HSE06 gives Li on Zn's site next to a vacancy of O in wurtzite ZnO (P63mc) (charge 0, spin 1/2, about Cs symmetry, nucleus: Zn with 3 O at 1.94 to 1.95 Å, with the most spin, mean of 2 alike) (remark: this charge is never the stable one; the isotropic part lacks core polarization) a ⁶⁷Zn A-tensor principal value closest to zero of 113 MHz, a principal component of A(⁶⁷Zn) with the second-largest absolute value of 114 MHz and a ⁶⁷Zn principal hyperfine coupling constant (largest in magnitude) of 134 MHz.